Calculated properties

Calculations on a Ga atom (bonded to 4 O; 3.59 Å from the defect) at interstitial H (charge -1; as a hydroxyl; nearest metals Zn at 2.5 Å, In at 2.8 Å, Ga at 2.9 Å, In at 2.9 Å and Ga at 3.5 Å) in a-InGaZnO4 (low density, 4.75 g/cc) with DFT (r2SCAN) (remark: not checked against measurements; a learned potential made the glass; it may ionize in a larger cell; metals trap two of the electrons, and in HSE06 such forms are almost never as stable as charge +1; includes a lasting rearrangement of the glass; without the cell's charged background, about 0.2 eV higher per unit of positive charge; with the core hole its sign may differ) yield an initial-state chemical shift of the Ga 1s binding energy from its mean in the defect-free film of 0.09 eV and a Ga 1s binding energy shift in the initial-state approximation, relative to the same atom without the defect of 0.09 eV. Calculations on Nb_In in cubic InP (space group F-43m) (uncharged, 2 unpaired e⁻) with PBEsol (partly with r2SCAN force constants) + T-matrix and Boltzmann transport (remark: the same calculation in r2SCAN missed its lab check; leaves out scattering by the defect's spin or reorientation; from a small supercell, whose images affect the defect strongly) yield a threshold defect concentration (10% decrease in lattice thermal conductivity κ_lat, 300 K) of 1e+19 cm⁻³ and a threshold defect concentration (50% decrease in lattice thermal conductivity κ_lat, 300 K) of 1.6e+20 cm⁻³. Calculations on MoOCl4 adsorbed on OH-terminated a-MoO3 (4.1 OH/nm²) as a model for molybdenum native oxide (1.46 nm² surface unit cell, gas-phase pressure of 10 Pa) with transition-state theory on optB88-vdW//r2SCAN+rVV10 (remark: not checked against measurements; one patch of a glass that a learned potential made) yield a lg θeq for molecular adsorption at 250 °C, with no reactions considered of -4.6. Calculations on MoO(NH2)Cl on β-Mo2N(001) with both Mo and N atoms in the terminating layer with rev-vdW-DF2 yield a q_Bader(ads) of -0.98 e, a work function change upon adsorption at one adsorbate per 1.08 nm² of 0.11 eV and a highest harmonic vibrational frequency of the adsorbate of 3440 cm-1.